{"compound": "Nd3Fe5O12", "space_group": "Ia-3d", "method": "r2SCAN meta-GGA", "T_C without 4f moments [K]": 592, "mean-field ordering temperature excluding 4f moments [K]": 935, "Weiss temperature neglecting the 4f magnetic moments [K]": -1030, "magnon bandwidth [meV]": 145, "quadratic spin-wave dispersion coefficient [meV Å²]": 887, "micromagnetic exchange constant [pJ/m]": 7.0}
{"compound": "orthorhombic erbium manganite", "method": "r²SCAN+U", "T_C without 4f moments [K]": 89, "mean-field ordering temperature excluding 4f moments [K]": 141, "Weiss temperature neglecting the 4f magnetic moments [K]": 141, "magnon bandwidth [meV]": 38, "quadratic spin-wave dispersion coefficient [meV Å²]": 32, "micromagnetic exchange constant [pJ/m]": 0.91}
{"compound": "Er2Mn2O7", "space_group": "Fd-3m", "method": "r²SCAN+U", "T_C without 4f moments [K]": 55, "mean-field ordering temperature excluding 4f moments [K]": 91, "Weiss temperature neglecting the 4f magnetic moments [K]": 91, "magnon bandwidth [meV]": 22, "quadratic spin-wave dispersion coefficient [meV Å²]": 27, "micromagnetic exchange constant [pJ/m]": 0.54}
{"compound": "ErFe2Si2", "space_group": "I4/mmm, no. 139", "method": "r2SCAN meta-GGA", "T_C without 4f moments [K]": 972, "mean-field ordering temperature excluding 4f moments [K]": 1630, "Weiss temperature neglecting the 4f magnetic moments [K]": 1630, "magnon bandwidth [meV]": 735, "quadratic spin-wave dispersion coefficient [meV Å²]": 357, "micromagnetic exchange constant [pJ/m]": 9.3}
{"compound": "Sr2DyMoO6", "space_group": "P21/c", "method": "r²SCAN+U", "T_C without 4f moments [K]": 13, "mean-field ordering temperature excluding 4f moments [K]": 21, "Weiss temperature neglecting the 4f magnetic moments [K]": 21, "magnon bandwidth [meV]": 30, "quadratic spin-wave dispersion coefficient [meV Å²]": 33, "micromagnetic exchange constant [pJ/m]": 0.10}
{"compound": "Sm2CoMnO6", "space_group": "P2_1/c, no. 14", "method": "r²SCAN+U", "T_C without 4f moments [K]": 173, "mean-field ordering temperature excluding 4f moments [K]": 256, "Weiss temperature neglecting the 4f magnetic moments [K]": 256, "magnon bandwidth [meV]": 92, "quadratic spin-wave dispersion coefficient [meV Å²]": 93, "micromagnetic exchange constant [pJ/m]": 2.0}
{"compound": "ErNi4Au", "space_group": "F-43m, no. 216", "method": "r2SCAN meta-GGA", "T_C without 4f moments [K]": 114, "mean-field ordering temperature excluding 4f moments [K]": 210, "Weiss temperature neglecting the 4f magnetic moments [K]": 210, "magnon bandwidth [meV]": 512}
{"compound": "SmNiO3", "space_group": "Pnma", "method": "r2SCAN meta-GGA", "T_C without 4f moments [K]": 424, "mean-field ordering temperature excluding 4f moments [K]": 663, "Weiss temperature neglecting the 4f magnetic moments [K]": 663, "magnon bandwidth [meV]": 833}
{"compound": "TmFe2Si2", "space_group": "I4/mmm", "method": "r2SCAN meta-GGA", "T_C without 4f moments [K]": 947, "mean-field ordering temperature excluding 4f moments [K]": 1640, "Weiss temperature neglecting the 4f magnetic moments [K]": 1640, "magnon bandwidth [meV]": 742}
{"compound": "perovskite neodymium manganite", "method": "r²SCAN+U", "T_C without 4f moments [K]": 166, "mean-field ordering temperature excluding 4f moments [K]": 265, "Weiss temperature neglecting the 4f magnetic moments [K]": 265, "magnon bandwidth [meV]": 72, "quadratic spin-wave dispersion coefficient [meV Å²]": 63, "micromagnetic exchange constant [pJ/m]": 1.7}